Relaxed structures from a DFT study of an adatom of Pt on free-standing monolayer PdSe2 (pentagonal)

They can include metastable forms and reference structures, such as a clean host or a free molecule. Learned potentials proposed many of the starting structures, and made any amorphous part.

A slab (Pd24PtSe48, charge -2, net moment 2 μB), relaxed in HSE06:
73
Lattice="17.0428 11.6918 0 -17.0428 11.6918 0 0 0 17" pbc="T T F"
Se -1.629 1.718 6.557
Se -3.037 4.515 7.197
Se -1.265 7.369 7.488
Pd -0.809 3.761 7.778
Se 4.429 7.202 7.837
Se -7.032 7.312 7.825
Se -2.883 10.274 7.828
Se 10.084 13.077 7.762
Se 2.791 4.197 7.885
Se 8.556 10.141 7.874
Se 2.839 10.172 7.861
Se 8.416 16.037 7.866
Se 10.148 7.226 8.037
Se 4.427 13.1 8.048
Se -8.52 15.983 8.039
Se -8.595 10.174 8.085
Se -12.678 12.991 8.133
Se -6.955 13.114 8.055
Se -1.233 13.149 8.082
Pd -3.489 6.655 8.214
Se 2.832 16.006 8.304
Se -2.777 16.065 8.29
Pd 2.163 6.487 8.42
Se 14.572 10.191 8.41
Pd 13.69 12.477 8.386
Pd 10.706 15.358 8.362
Pd -0.657 9.499 8.462
Se 4.415 18.901 8.45
Pt -0.603 1.022 8.552
Pd 5.045 9.439 8.599
Pd -6.326 9.498 8.637
Se -14.225 9.992 8.606
Pd 7.909 12.373 8.606
Se -1.142 18.965 8.558
Pd 4.995 3.574 8.734
Pd 7.89 6.532 8.686
Pd 10.779 9.499 8.664
Pd -3.468 12.435 8.744
Se -4.026 3.118 8.844
Pd -9.145 6.545 8.775
Pd -9.162 12.406 8.834
Pd 2.218 12.351 8.76
Pd -6.306 15.329 8.826
Se -0.122 5.811 8.868
Pd 5.083 15.28 8.89
Pd -0.592 15.288 9.027
Pd -3.435 18.274 9.024
Se 1.107 2.764 9.111
Se -5.628 5.864 9.07
Pd -11.938 9.426 9.129
Pd -14.818 12.282 9.058
Se 1.525 8.699 9.178
Se -4.072 8.791 9.235
Se 11.437 11.776 9.203
Se 7.272 8.776 9.338
Pd 2.254 18.155 9.28
Se 5.632 5.843 9.352
Se -0.012 11.63 9.43
Se 5.71 11.642 9.402
Se -5.68 11.688 9.45
Se 7.355 14.586 9.412
Se -9.811 14.641 9.515
Pd -0.449 21.083 9.545
Se -4.107 14.617 9.613
Se -5.707 17.569 9.575
Se -4.091 20.546 9.605
Se -9.658 8.756 9.661
Se -11.353 11.728 9.657
Se 1.625 14.512 9.688
Se 5.787 17.458 9.725
Se 0.018 17.44 9.964
Se 1.758 20.325 10.238
Se -16.779 11.56 10.443

A slab (Pd24PtSe48), relaxed in r2SCAN+rVV10:
73
Lattice="16.9274 11.692 0 -16.9274 11.692 0 0 0 18" pbc="T T F"
Se -4.594 19.83 7.027
Se 15.019 10.791 7.368
Pt 12.807 10.274 7.736
Se 9.551 6.947 8.077
Se -1.172 18.973 8.102
Pd 10.416 9.209 8.188
Se 9.926 13.152 8.316
Pd -3.518 18.179 8.422
Se 8.191 10.141 8.501
Se -2.802 15.869 8.522
Se -0.838 1.715 8.688
Pd 13.814 12.556 8.661
Se 8.434 16.057 8.745
Se 2.825 16.016 8.793
Se 4.374 13.048 8.91
Se 4.433 18.982 8.932
Se -2.676 4.432 8.979
Se -6.856 7.267 9.018
Se -14.054 10.234 9.008
Se -1.221 13.007 8.995
Se -8.682 15.861 8.955
Pd -0.55 21.251 8.97
Se -8.5 10.145 9.147
Se -6.947 13.006 9.056
Se -2.807 10.13 9.234
Se 11.432 11.442 9.196
Se 4.363 7.202 9.342
Se 2.779 10.139 9.253
Pd 10.686 15.26 9.321
Se -1.153 7.269 9.376
Pd 7.848 12.382 9.38
Se -12.473 13.129 9.35
Pd -6.337 15.314 9.418
Pd -0.637 15.329 9.44
Se -5.66 17.653 9.443
Pd 2.157 18.269 9.443
Se 2.818 4.341 9.464
Pd 7.733 6.48 9.591
Pd 5.031 15.3 9.572
Pd -9.081 6.53 9.695
Pd -3.461 12.403 9.772
Pd 2.194 12.432 9.819
Pd -3.432 6.539 9.88
Pd -11.907 9.459 9.866
Pd -6.268 9.46 9.886
Pd 5.043 9.473 9.863
Pd -14.721 12.4 9.902
Se -0.174 17.667 9.872
Pd -0.556 3.713 9.973
Pd -9.108 12.351 9.973
Se 12.883 14.422 9.96
Pd -0.604 9.516 10.084
Se 16.83 11.66 10.146
Pd 5.046 3.639 10.164
Pd 2.185 6.571 10.218
Se 7.286 14.6 10.241
Se -4.095 14.729 10.183
Se 1.427 20.447 10.214
Se 7.354 8.782 10.291
Se -5.663 5.698 10.374
Se 5.719 11.74 10.397
Se 1.559 14.732 10.352
Se 5.618 17.5 10.385
Se -9.7 8.698 10.612
Se -5.652 11.721 10.599
Se -4.089 8.739 10.701
Se -0.014 11.808 10.673
Se 5.705 5.893 10.829
Se -11.295 11.633 10.792
Se -9.618 14.603 10.752
Se 1.568 2.87 10.864
Se 1.609 8.845 10.888
Se -0.044 5.884 10.973

A slab (Pd24PtSe48), relaxed in HSE06:
73
Lattice="17.0428 11.6918 0 -17.0428 11.6918 0 0 0 17" pbc="T T F"
Se -4.637 19.829 6.594
Se 15.08 10.798 6.897
Pt 12.869 10.29 7.24
Se 9.662 6.934 7.601
Se -1.196 18.959 7.619
Pd 10.488 9.201 7.714
Se 9.991 13.154 7.825
Se 8.261 10.135 8.006
Pd -3.545 18.172 7.965
Se -2.819 15.865 8.083
Se -0.873 1.7 8.171
Pd 13.895 12.566 8.173
Se 2.848 16.007 8.313
Se 8.505 16.048 8.263
Se 4.394 13.049 8.418
Se -8.706 15.86 8.438
Se 4.454 18.969 8.429
Pd -0.552 21.252 8.446
Se -2.698 4.428 8.481
Se -6.911 7.259 8.53
Se -14.141 10.222 8.486
Se -1.242 13.014 8.531
Se -8.539 10.139 8.648
Se -6.988 12.996 8.569
Se -2.819 10.133 8.746
Se 2.806 10.14 8.743
Se 11.492 11.473 8.683
Se 4.387 7.202 8.812
Se -12.561 13.118 8.81
Pd 10.759 15.265 8.825
Se 2.853 4.342 8.915
Se -1.179 7.267 8.865
Pd 7.897 12.381 8.863
Pd -6.37 15.305 8.923
Pd 2.173 18.267 8.933
Pd -0.642 15.331 8.965
Se -5.694 17.639 8.965
Pd 7.793 6.472 9.055
Pd 5.062 15.299 9.064
Pd -9.143 6.528 9.182
Pd -11.987 9.455 9.329
Pd 5.072 9.47 9.331
Pd -14.812 12.398 9.344
Pd -3.483 12.402 9.285
Pd 2.208 12.429 9.309
Pd -0.558 3.711 9.428
Pd -3.456 6.541 9.365
Pd -6.307 9.457 9.377
Pd -9.165 12.348 9.441
Se -0.161 17.676 9.359
Se 12.968 14.445 9.452
Pd 5.081 3.635 9.601
Pd -0.608 9.511 9.563
Se 16.974 11.668 9.59
Pd 2.204 6.567 9.665
Se 7.378 8.776 9.743
Se 7.32 14.597 9.713
Se -4.132 14.722 9.695
Se 1.438 20.456 9.662
Se 1.565 14.727 9.836
Se 5.664 17.506 9.849
Se -5.692 5.709 9.852
Se 5.76 11.738 9.853
Se -9.778 8.703 10.066
Se -5.684 11.716 10.079
Se -0.001 11.798 10.146
Se -4.119 8.745 10.169
Se -11.363 11.639 10.223
Se -9.701 14.605 10.182
Se 1.582 2.878 10.271
Se 5.745 5.889 10.251
Se 1.613 8.839 10.328
Se -0.026 5.883 10.406

A slab (Pd24PtSe48, charge +1, net moment 1 μB), relaxed in HSE06:
73
Lattice="17.0428 11.6918 0 -17.0428 11.6918 0 0 0 17" pbc="T T F"
Se -1.706 1.723 6.73
Se -2.967 4.422 7.416
Se -1.278 7.284 7.579
Se 2.795 4.264 7.707
Se -6.968 7.275 7.67
Se -2.854 10.206 7.692
Se 10.11 13.09 7.703
Se -8.529 16.019 7.747
Se 8.47 16.009 7.723
Se 4.401 7.216 7.758
Se 10.13 7.273 7.805
Se 2.836 10.138 7.761
Se 8.536 10.144 7.788
Se -8.554 10.178 7.755
Se -12.679 13.017 7.829
Se -6.946 13.113 7.756
Se -1.231 13.108 7.773
Se 4.438 13.067 7.799
Se 2.837 15.979 7.848
Se -2.81 16.056 7.821
Se 14.374 10.189 7.899
Se 4.444 18.897 7.891
Se -14.228 10.078 8.026
Se -1.143 19.006 8.006
Pd -0.755 3.577 8.073
Pd -3.49 6.604 8.331
Pd 13.613 12.46 8.279
Pd 2.156 6.497 8.422
Pd -6.318 9.496 8.437
Pd -0.639 9.471 8.421
Pd 10.717 15.346 8.374
Pt -0.626 0.703 8.501
Pd 5.008 3.585 8.487
Pd -9.148 6.548 8.497
Pd 7.895 6.548 8.503
Pd 5.052 9.445 8.51
Pd 10.783 9.51 8.517
Pd -9.166 12.409 8.501
Pd -3.466 12.425 8.473
Pd 2.214 12.362 8.53
Pd 7.913 12.378 8.5
Pd -6.304 15.342 8.495
Pd -11.97 9.441 8.623
Pd -0.613 15.316 8.581
Pd 5.066 15.291 8.561
Pd -3.408 18.29 8.581
Pd -14.865 12.327 8.722
Pd 2.237 18.183 8.667
Pd -0.497 21.209 8.927
Se -4.068 3.018 8.973
Se -0.11 5.781 8.995
Se 1.416 2.906 9.103
Se -5.697 5.89 9.106
Se 5.66 5.822 9.2
Se 1.558 8.731 9.183
Se -4.09 8.807 9.151
Se -5.691 11.719 9.202
Se -0.021 11.679 9.231
Se 5.693 11.675 9.247
Se 11.426 11.771 9.173
Se -9.789 14.643 9.216
Se -4.088 14.648 9.243
Se 7.302 14.61 9.243
Se -5.653 17.571 9.247
Se -9.723 8.778 9.273
Se 7.277 8.769 9.258
Se -11.363 11.696 9.297
Se 1.602 14.581 9.31
Se 5.715 17.513 9.326
Se -4.047 20.523 9.296
Se 0.026 17.504 9.421
Se 1.716 20.365 9.583
Se 0.454 23.064 10.27

A slab (Pd24PtSe48), relaxed in HSE06:
73
Lattice="17.0428 11.6918 0 -17.0428 11.6918 0 0 0 17" pbc="T T F"
Se 2.873 4.289 6.95
Se 4.51 7.251 6.862
Se 2.861 10.232 6.914
Se -1.316 7.325 7.094
Se -12.605 13.008 7.123
Se 4.46 13.137 7.111
Se -8.481 15.992 7.104
Se -2.887 10.2 7.247
Se -6.897 13.049 7.178
Se -1.266 13.154 7.221
Se 10.183 7.229 7.296
Se -8.488 10.105 7.292
Se 8.576 10.162 7.34
Se 2.83 16.057 7.263
Se -2.825 4.455 7.431
Se -14.238 10.123 7.423
Se -2.842 16.081 7.398
Se 4.438 18.924 7.356
Se -6.851 7.175 7.503
Se 8.618 15.97 7.464
Pd 2.283 6.584 7.582
Pd 5.077 3.598 7.717
Pd 5.049 9.47 7.706
Se -1.295 19.043 7.742
Pd 7.907 6.526 7.833
Pd -0.613 9.519 7.809
Pd 2.233 12.421 7.794
Pd -0.494 3.696 7.87
Pd -9.126 12.373 7.909
Se 10.177 13.01 7.855
Se -1.366 1.274 8.031
Pd -3.463 12.428 7.994
Pd -6.307 15.283 7.951
Pd 5.052 15.328 7.98
Pd -9.11 6.517 8.147
Pd -3.413 6.642 8.141
Pd -11.975 9.462 8.056
Pd -6.278 9.468 8.102
Pd -14.773 12.396 8.075
Pd 7.864 12.36 8.11
Pd -0.619 15.34 8.063
Pd 2.227 18.242 8.142
Se 14.124 10.235 8.213
Pd 10.661 9.373 8.341
Pd -3.506 18.22 8.341
Se 5.648 5.849 8.407
Se 0.113 5.957 8.401
Se 1.657 8.801 8.36
Se -9.773 14.627 8.547
Se 1.728 3.023 8.602
Se 7.19 8.724 8.601
Se 0.038 11.717 8.582
Se 5.589 11.666 8.587
Pd 10.667 15.261 8.614
Pd -0.609 21.192 8.623
Se -11.347 11.727 8.675
Se -5.687 11.734 8.731
Se 1.624 14.598 8.685
Se -9.753 8.774 8.791
Se -4.106 14.625 8.776
Se 7.22 14.597 8.808
Se -5.777 17.471 8.823
Se 5.683 17.526 8.807
Se -4.036 8.88 8.85
Se 0.046 17.506 8.953
Se 1.687 20.45 9.012
Se -5.598 5.893 9.061
Pt -2.641 2.92 9.155
Se -16.807 11.719 9.262
Pd 13.208 12.212 9.311
Se -4.25 20.304 9.31
Se 10.953 11.464 9.499
Se 12.335 14.378 10.138

A slab (Pd24PtSe48), relaxed in HSE06:
73
Lattice="17.0428 11.6918 0 -17.0428 11.6918 0 0 0 17" pbc="T T F"
Se -1.659 1.752 6.667
Se -3.015 4.509 7.208
Se -1.275 7.327 7.529
Se -7.004 7.312 7.645
Se 10.102 13.085 7.638
Se -2.867 10.24 7.692
Se 8.429 16.027 7.687
Se 2.733 4.206 7.793
Se 4.375 7.192 7.78
Se 10.131 7.285 7.826
Se 2.827 10.135 7.762
Se 8.545 10.143 7.774
Se -8.578 10.19 7.824
Se -6.957 13.135 7.81
Se -1.233 13.121 7.801
Se 4.429 13.074 7.819
Se -8.535 16.021 7.797
Pd -0.838 3.714 7.893
Se -12.691 12.991 7.913
Se 2.839 15.988 7.928
Se -2.791 16.078 7.885
Se 14.532 10.265 7.959
Se 4.44 18.905 8.058
Se -1.103 18.996 8.082
Pd -3.511 6.643 8.222
Pd 13.62 12.51 8.158
Se -14.219 10.032 8.262
Pd 10.695 15.361 8.257
Pd 2.121 6.477 8.44
Pd -6.327 9.515 8.447
Pd -0.654 9.494 8.406
Pt -0.595 0.793 8.507
Pd -9.149 6.552 8.531
Pd 7.889 6.553 8.524
Pd 5.042 9.435 8.501
Pd 10.805 9.537 8.489
Pd -3.47 12.445 8.499
Pd 7.914 12.377 8.469
Pd -6.304 15.363 8.544
Pd 4.973 3.567 8.557
Pd -9.168 12.419 8.578
Pd 2.212 12.357 8.551
Pd -0.606 15.31 8.645
Pd 5.071 15.283 8.61
Pd -3.388 18.319 8.614
Se -4.071 3.07 8.773
Pd -11.947 9.432 8.797
Pd 2.249 18.161 8.836
Pd -14.836 12.281 8.891
Se -0.164 5.812 8.975
Se -5.697 5.891 9.003
Se 1.222 2.81 9.094
Se -4.095 8.816 9.132
Se 11.451 11.806 9.118
Pd -0.439 21.118 9.138
Se 5.646 5.82 9.226
Se 1.531 8.723 9.164
Se 7.273 8.778 9.248
Se -5.688 11.728 9.229
Se -0.025 11.682 9.249
Se 5.701 11.663 9.232
Se 7.322 14.604 9.23
Se -9.808 14.653 9.267
Se -4.088 14.665 9.285
Se -5.641 17.602 9.271
Se -4.01 20.584 9.266
Se -9.682 8.771 9.373
Se -11.353 11.713 9.406
Se 1.606 14.561 9.361
Se 5.748 17.484 9.416
Se 0.013 17.479 9.523
Se 1.738 20.305 9.825
Se 0.391 23.092 10.333

A slab (Pd24PtSe48, charge -1, net moment 1 μB), relaxed in HSE06:
73
Lattice="17.0428 11.6918 0 -17.0428 11.6918 0 0 0 17" pbc="T T F"
Se 2.973 4.35 6.911
Se -2.761 4.418 6.982
Se -1.263 7.324 7.042
Se -1.139 1.374 7.117
Se 4.556 7.294 7.081
Se -12.513 13.036 7.088
Se 2.88 10.247 7.17
Se -14.203 10.125 7.335
Se -2.876 10.202 7.309
Se -8.475 10.105 7.388
Se -6.869 13.067 7.368
Se -1.264 13.168 7.414
Se -8.449 16.028 7.364
Se 4.468 13.124 7.453
Se 2.832 16.048 7.483
Se 4.439 18.903 7.465
Pd -0.443 3.711 7.554
Se -6.874 7.133 7.554
Se -2.867 16.087 7.622
Pd 2.301 6.588 7.659
Se 10.169 7.262 7.662
Se 8.589 15.914 7.735
Pd 5.117 3.61 7.795
Se 8.546 10.173 7.804
Pd -0.617 9.501 7.888
Pd -14.737 12.42 7.891
Se -1.366 19.067 7.857
Pd -3.379 6.551 7.966
Pd 5.034 9.476 8.038
Pd -9.105 12.368 8.033
Pd 2.215 12.423 8.048
Pd -11.971 9.462 8.084
Pd -3.457 12.405 8.149
Pd 7.895 6.53 8.152
Pd -6.264 9.419 8.156
Pd -6.291 15.284 8.213
Pd 2.205 18.277 8.236
Pd -9.112 6.503 8.298
Se 14.035 10.334 8.307
Se 10.137 12.936 8.309
Pd 5.037 15.336 8.269
Pd -0.633 15.362 8.253
Se 1.722 3.028 8.418
Se 0.091 5.904 8.367
Pt -2.719 2.538 8.478
Se 1.621 8.759 8.51
Pd -0.67 21.285 8.52
Se 5.622 5.828 8.619
Pd 7.808 12.36 8.559
Pd -3.525 18.236 8.578
Se -11.357 11.729 8.695
Se -9.778 14.605 8.713
Se 0.096 0.214 8.799
Se -4.011 8.76 8.815
Pd 10.63 9.378 8.777
Se 0.009 11.685 8.757
Pd 10.698 15.245 8.796
Se -9.76 8.781 8.875
Se -5.667 11.666 8.857
Se 1.595 14.615 8.906
Se 1.627 20.545 8.929
Se -5.502 5.843 9.014
Se 7.14 8.694 8.987
Se 5.523 11.66 8.99
Se -4.089 14.59 8.997
Se 5.672 17.566 8.992
Se -5.768 17.464 9.134
Se 0.027 17.568 9.069
Se 7.191 14.631 9.162
Pd 13.098 12.224 9.539
Se -4.176 20.355 9.548
Se 10.884 11.435 10.022
Se 12.626 14.516 10.089

A slab (Pd24PtSe48, charge -1, net moment 1 μB), relaxed in HSE06:
73
Lattice="17.0428 11.6918 0 -17.0428 11.6918 0 0 0 17" pbc="T T F"
Se -1.705 1.677 6.641
Se -3.014 4.487 7.167
Se -1.271 7.325 7.465
Se -7.008 7.304 7.648
Se 2.835 10.147 7.746
Se -2.874 10.244 7.654
Se 10.102 13.067 7.677
Se 8.427 16.023 7.701
Pd -0.821 3.717 7.838
Se 2.76 4.209 7.836
Se 4.405 7.198 7.783
Se 8.537 10.145 7.8
Se -8.581 10.185 7.84
Se -6.953 13.133 7.825
Se -1.235 13.135 7.806
Se 4.432 13.084 7.839
Se 10.131 7.271 7.87
Se -12.675 13.017 7.937
Se -8.533 16.015 7.852
Se -2.791 16.082 7.941
Se 14.512 10.242 8.048
Se 2.838 15.998 7.968
Se 4.425 18.914 8.107
Pd -3.504 6.632 8.171
Pd 13.592 12.483 8.221
Se -1.132 19.003 8.168
Se -14.218 10.027 8.287
Pd 10.697 15.352 8.258
Pd 2.145 6.49 8.402
Pd -6.324 9.506 8.44
Pd -0.659 9.494 8.352
Pd -9.147 6.549 8.547
Pd 5.04 9.441 8.512
Pd 10.786 9.523 8.538
Pd -3.467 12.439 8.496
Pd 2.212 12.36 8.549
Pd 7.907 12.378 8.496
Pt -0.582 0.952 8.567
Pd 4.993 3.58 8.605
Pd 7.889 6.551 8.567
Pd -9.157 12.413 8.604
Pd 5.071 15.288 8.637
Pd -6.302 15.352 8.585
Pd -0.605 15.31 8.683
Pd -3.41 18.305 8.692
Se -4.061 3.07 8.763
Pd -11.943 9.433 8.83
Se -0.134 5.803 8.888
Pd -14.792 12.286 8.901
Pd 2.242 18.168 8.89
Se -5.675 5.878 8.979
Se 1.155 2.763 9.11
Se 1.519 8.725 9.118
Se -4.084 8.805 9.093
Se -5.679 11.713 9.227
Se -0.025 11.669 9.225
Se 11.434 11.791 9.178
Pd -0.457 21.127 9.212
Se 5.646 5.836 9.264
Se 7.263 8.779 9.271
Se 5.693 11.668 9.257
Se -9.795 14.64 9.322
Se -4.086 14.646 9.318
Se 7.324 14.607 9.251
Se -5.662 17.586 9.331
Se -4.044 20.568 9.337
Se -9.674 8.767 9.396
Se -11.346 11.719 9.423
Se 1.608 14.555 9.385
Se 5.752 17.486 9.442
Se 0.008 17.476 9.578
Se 1.731 20.322 9.863
Se -16.659 11.448 10.359

A slab (Pd24PtSe48, charge -2), relaxed in HSE06:
73
Lattice="17.0428 11.6918 0 -17.0428 11.6918 0 0 0 17" pbc="T T F"
Se -2.66 4.401 6.735
Se -1.155 1.466 6.841
Se 2.996 4.362 6.989
Se -1.201 7.327 6.967
Se -12.501 13.069 7.088
Se 4.584 7.305 7.248
Se -14.201 10.128 7.243
Se -2.864 10.207 7.251
Se 2.907 10.241 7.309
Se -8.487 10.115 7.357
Se -6.873 13.09 7.431
Se -1.259 13.173 7.444
Se 4.428 18.892 7.446
Pd -0.403 3.731 7.46
Se -6.898 7.114 7.47
Se 2.834 16.034 7.53
Se -8.45 16.05 7.539
Se 4.482 13.102 7.61
Pd 2.31 6.59 7.743
Se -2.888 16.087 7.688
Pd -3.344 6.517 7.778
Pd -14.754 12.423 7.796
Se 8.557 15.883 7.783
Pd 5.123 3.613 7.892
Se 10.151 7.273 7.903
Pd -0.619 9.5 7.877
Se -1.412 19.07 7.856
Pd -11.981 9.459 8.034
Pd -6.271 9.397 8.079
Se 8.543 10.17 8.11
Pd -9.108 12.364 8.064
Pd -3.453 12.39 8.148
Pd 2.212 12.42 8.147
Pt -2.886 2.45 8.16
Pd 5.033 9.474 8.245
Pd 2.189 18.284 8.214
Pd -9.12 6.496 8.282
Se 14.005 10.388 8.324
Pd -6.287 15.281 8.344
Pd -0.644 15.369 8.287
Se 1.693 2.996 8.414
Se 0.073 5.898 8.358
Pd 7.882 6.526 8.381
Pd 5.028 15.337 8.363
Pd -0.706 21.311 8.419
Se 10.134 12.892 8.533
Se 0.012 0.263 8.571
Se 1.587 8.746 8.583
Se -4.016 8.702 8.685
Se -11.372 11.715 8.674
Pd -3.531 18.236 8.67
Se 5.6 5.808 8.789
Se -9.77 8.781 8.834
Se -5.654 11.62 8.838
Se -0.01 11.678 8.794
Pd 7.793 12.362 8.81
Se -9.786 14.574 8.823
Pd 10.693 15.222 8.806
Se 1.597 20.573 8.828
Se -5.449 5.805 8.852
Pd 10.642 9.377 9.031
Se 1.577 14.625 8.958
Se 5.664 17.59 9.006
Se -4.073 14.557 9.06
Se 0.014 17.593 9.064
Se 7.111 8.676 9.245
Se 5.495 11.667 9.204
Se 7.18 14.668 9.287
Se -5.746 17.444 9.309
Pd 13.146 12.244 9.6
Se -4.11 20.379 9.644
Se 12.738 14.617 9.97
Se 10.948 11.441 10.265

A slab (Pd24PtSe48, charge +2), relaxed in rev-vdW-DF2:
73
Lattice="17.0348 11.7633 0 -17.0348 11.7633 0 0 0 18" pbc="T T F"
Se -2.354 4.669 7.216
Se -1.104 7.376 7.922
Se -2.806 10.272 8.031
Se -6.911 7.25 8.144
Se 2.862 10.259 8.144
Se 2.838 4.366 8.159
Se 4.48 7.294 8.194
Se -8.513 10.214 8.219
Se -12.602 13.148 8.233
Se -6.921 13.152 8.213
Se -1.225 13.215 8.154
Se 4.467 13.187 8.23
Se 2.846 16.132 8.229
Se 4.443 19.059 8.216
Se 10.118 7.259 8.316
Se 8.49 10.192 8.331
Se -14.218 10.252 8.254
Se -8.534 16.095 8.254
Se -2.865 16.142 8.25
Se 8.565 16.054 8.334
Se -1.271 19.099 8.303
Se -1.382 1.41 8.38
Se 10.139 13.081 8.43
Se 14.095 10.317 8.527
Pd -3.344 6.484 8.602
Pd -0.679 3.7 8.849
Pd 2.226 6.617 8.884
Pd -6.255 9.479 8.895
Pd -0.605 9.574 8.857
Pd -3.452 12.461 8.902
Pd 2.225 12.492 8.944
Pt -3.464 3.646 9.002
Pd 5.033 3.632 8.988
Pd -9.109 6.558 8.999
Pd -11.981 9.528 9
Pd 5.054 9.528 8.998
Pd -9.141 12.45 9.006
Pd -14.854 12.499 9.001
Pd -6.303 15.379 9.02
Pd -0.625 15.44 8.984
Pd 5.074 15.425 9.013
Pd 2.213 18.37 8.995
Pd 7.882 6.564 9.055
Pd 10.712 9.481 9.14
Pd 7.882 12.44 9.112
Pd 10.787 15.357 9.144
Pd -3.476 18.358 9.1
Pd -0.673 21.34 9.106
Pd 13.451 12.573 9.396
Se -3.987 8.738 9.473
Se -5.546 5.883 9.618
Se -0.032 5.975 9.563
Se 1.541 3.003 9.667
Se -9.744 8.805 9.746
Se 1.616 8.864 9.665
Se -5.657 11.72 9.7
Se -0.01 11.796 9.683
Se 1.607 14.723 9.748
Se 5.64 5.87 9.768
Se -11.371 11.76 9.785
Se 5.628 11.762 9.802
Se -9.775 14.688 9.772
Se -4.064 14.676 9.754
Se 7.268 14.689 9.839
Se -5.703 17.604 9.848
Se -0.006 17.667 9.79
Se 5.674 17.672 9.768
Se 1.586 20.607 9.781
Se -0.018 0.044 9.856
Se 7.245 8.797 9.853
Se -4.123 20.548 9.969
Se 11.21 11.681 10.072
Se 12.457 14.385 10.784

A slab (Pd24PtSe48, charge +1, net moment 1 μB), relaxed in rev-vdW-DF2:
73
Lattice="17.0348 11.7633 0 -17.0348 11.7633 0 0 0 18" pbc="T T F"
Se -1.709 1.714 7.181
Se -3.004 4.463 7.85
Se -1.276 7.34 8.009
Se -6.96 7.326 8.129
Se -2.863 10.283 8.137
Se 2.796 4.299 8.152
Se 4.408 7.267 8.221
Se -8.561 10.246 8.218
Se 2.83 10.205 8.222
Se -6.94 13.201 8.217
Se -1.22 13.202 8.238
Se 10.117 13.179 8.171
Se -8.53 16.124 8.209
Se 8.461 16.114 8.186
Se 10.134 7.325 8.269
Se 8.53 10.212 8.253
Se -12.671 13.1 8.294
Se 4.444 13.151 8.268
Se 2.831 16.077 8.326
Se -2.802 16.168 8.296
Se 14.404 10.267 8.42
Se 4.447 19.012 8.357
Pd -0.776 3.604 8.512
Se -14.236 10.124 8.484
Se -1.123 19.134 8.515
Pd -3.491 6.649 8.807
Pd 13.622 12.542 8.808
Pd 2.151 6.533 8.9
Pd -0.642 9.527 8.894
Pd -6.316 9.556 8.925
Pd 10.716 15.442 8.873
Pt -0.624 0.705 9.001
Pd 5.001 3.605 8.984
Pd -9.142 6.587 8.994
Pd 7.893 6.588 8.999
Pd 5.051 9.501 9.007
Pd 10.785 9.571 9.014
Pd 2.214 12.433 9.028
Pd -9.165 12.484 8.995
Pd -3.463 12.505 8.962
Pd 7.916 12.454 8.999
Pd -6.3 15.437 8.988
Pd -11.966 9.496 9.118
Pd -0.607 15.411 9.097
Pd 5.066 15.381 9.065
Pd -3.4 18.405 9.095
Pd -14.872 12.397 9.185
Pd 2.242 18.289 9.183
Se -4.049 3.051 9.507
Se -0.126 5.804 9.48
Pd -0.473 21.333 9.486
Se 1.382 2.907 9.578
Se -5.697 5.927 9.632
Se 5.652 5.851 9.729
Se 1.552 8.771 9.698
Se -4.08 8.861 9.663
Se -5.693 11.786 9.723
Se 11.422 11.839 9.705
Se -9.778 14.726 9.744
Se -9.71 8.823 9.803
Se 7.281 8.815 9.788
Se -0.029 11.736 9.752
Se 5.69 11.738 9.777
Se -11.365 11.758 9.824
Se -4.079 14.732 9.77
Se 7.312 14.693 9.773
Se -5.657 17.671 9.775
Se -4.044 20.639 9.845
Se 1.614 14.655 9.853
Se 5.711 17.613 9.859
Se 0.028 17.597 9.983
Se 1.757 20.474 10.142
Se -16.571 11.458 10.819

A slab (Pd24PtSe48), relaxed in rev-vdW-DF2:
73
Lattice="17.0348 11.7633 0 -17.0348 11.7633 0 0 0 18" pbc="T T F"
Se -1.695 1.737 7.122
Se -3.062 4.545 7.694
Se -1.29 7.393 7.97
Se 2.766 4.258 8.202
Se 4.397 7.251 8.236
Se -6.994 7.352 8.196
Se 2.827 10.215 8.245
Se -2.884 10.317 8.202
Se 10.121 13.172 8.173
Se 8.433 16.128 8.244
Pd -0.846 3.745 8.327
Se 8.547 10.208 8.285
Se 4.437 13.167 8.349
Se -8.525 16.114 8.313
Se 10.145 7.322 8.362
Se -8.582 10.249 8.368
Se -12.678 13.067 8.396
Se -6.947 13.208 8.353
Se -1.227 13.214 8.356
Se 2.829 16.086 8.505
Se -2.786 16.173 8.47
Se 14.537 10.297 8.587
Se 4.437 19.01 8.605
Se -1.091 19.105 8.702
Pd -3.51 6.684 8.755
Se -14.238 10.075 8.762
Pd 13.664 12.566 8.78
Pd 10.708 15.447 8.846
Pd 2.131 6.52 8.89
Pd -0.656 9.548 8.912
Pt -0.582 0.857 9.001
Pd 5.044 9.492 9.02
Pd -6.322 9.564 9.022
Pd 7.925 12.447 9.025
Pd 4.972 3.588 9.061
Pd -9.142 6.587 9.117
Pd 7.888 6.585 9.06
Pd 10.802 9.584 9.058
Pd 2.216 12.426 9.11
Pd -9.169 12.488 9.139
Pd -3.469 12.516 9.08
Pd -6.301 15.443 9.123
Pd 5.075 15.372 9.195
Pd -3.392 18.41 9.24
Pd -11.951 9.485 9.348
Pd -0.598 15.393 9.265
Se -4.028 3.088 9.378
Se -0.166 5.83 9.431
Pd -14.85 12.363 9.354
Pd 2.25 18.265 9.447
Se 1.199 2.833 9.538
Se -5.683 5.919 9.619
Se 1.535 8.755 9.683
Se -4.074 8.859 9.715
Se 11.458 11.863 9.712
Se 5.63 5.849 9.761
Se 7.272 8.817 9.811
Se -0.025 11.722 9.832
Se 5.702 11.719 9.807
Se -5.692 11.781 9.842
Se -9.806 14.735 9.842
Se 7.336 14.673 9.837
Pd -0.441 21.239 9.766
Se -4.087 14.733 9.919
Se -5.66 17.687 9.895
Se -4.038 20.669 9.925
Se -9.681 8.815 9.98
Se -11.37 11.777 9.98
Se 1.622 14.622 9.998
Se 5.744 17.58 10.036
Se 0.017 17.562 10.195
Se 1.764 20.43 10.446
Se -16.67 11.518 10.878
